{"compound": "LuPaIr₂", "space_group": "Pmc2₁", "method": "r²SCAN", "E_f [eV/atom]": -1.0}
{"compound": "Sc₃RhO₆", "space_group": "R-3", "method": "r2SCAN+rVV10", "E_f [eV/atom]": -3.2}
{"compound": "RbSrCaCl₅", "space_group": "P2₁/c", "method": "r2SCAN+rVV10", "E_f [eV/atom]": -2.8}
{"compound": "AgTaO₃", "space_group": "Pnma", "method": "HSE", "E_f [eV/atom]": -2.1}
{"compound": "Ra₂AcBiO₆", "space_group": "Fm-3m", "method": "r2SCANh", "E_f [eV/atom]": -2.5}
{"compound": "Mn₂O₃", "space_group": "C2/c", "method": "r2SCAN+U+rVV10", "E_f [eV/atom]": -1.9, "experiment": "Mn2O3 (phase not stated): formation enthalpy -971.1 kJ/mol, or -2.013 eV/atom (298 K)"}
{"compound": "ZrTi₃Ni₁₂", "space_group": "P6₃/mmc", "method": "r²SCAN", "E_f [eV/atom]": -0.4}
{"compound": "marcasite-type OsP2", "space_group": "Pnnm", "method": "GGA-PBE", "E_f [eV/atom]": -0.5, "experiment": "formation enthalpy -31.5 kcal/mol (298 K)"}
{"compound": "MnSeO4", "space_group": "Cmcm", "method": "r²SCAN", "E_f [eV/atom]": -1.2}
{"compound": "CsCr₂F₅", "space_group": "Cmmm", "method": "r2SCAN+U", "E_f [eV/atom]": -2.8}
{"compound": "Li₂AuAs", "space_group": "P6₃/mmc", "method": "r²SCAN", "E_f [eV/atom]": -0.6}
{"compound": "Rb₂LiLaCl₆", "space_group": "P2₁/c", "method": "r2SCAN+rVV10", "E_f [eV/atom]": -2.5}
{"compound": "Lu2ZnS4", "space_group": "Fd-3m", "method": "r2SCAN+rVV10", "E_f [eV/atom]": -1.9}
{"compound": "Tm₃NiGe₅", "space_group": "R32", "method": "GGA-PBE", "E_f [eV/atom]": -0.6}
{"compound": "Hg2SiO4", "space_group": "I41/a", "method": "r2SCAN+U", "E_f [eV/atom]": -1.6}
{"compound": "Co₂ZrGe", "space_group": "P6₃/mmc", "method": "r²SCAN", "E_f [eV/atom]": -0.4}
{"compound": "Ni₂MnNbO₆", "space_group": "P1", "method": "r²SCAN", "E_f [eV/atom]": -2.0}
{"compound": "YHf₃N₄", "space_group": "P6₃/mmc", "method": "r²SCAN", "E_f [eV/atom]": -1.9}
{"compound": "YFe4P2", "space_group": "P42/mnm", "method": "r²SCAN", "E_f [eV/atom]": -0.6}
{"compound": "LiBaAs", "space_group": "P-6m2", "method": "r²SCAN", "E_f [eV/atom]": -1.1}
{"compound": "YPtGe", "space_group": "Imm2", "method": "r²SCAN", "E_f [eV/atom]": -1.2}
{"compound": "Li₄TiS₄", "space_group": "I222", "system": "nonmagnetic calculation", "method": "r2SCAN+rVV10", "E_f [eV/atom]": -1.5}
{"compound": "NiPdIn2", "space_group": "C2/m", "method": "r²SCAN", "E_f [eV/atom]": -0.4}
{"compound": "Sc₅Pd₄Si₆", "space_group": "Immm", "method": "GGA-PBE", "E_f [eV/atom]": -1.0}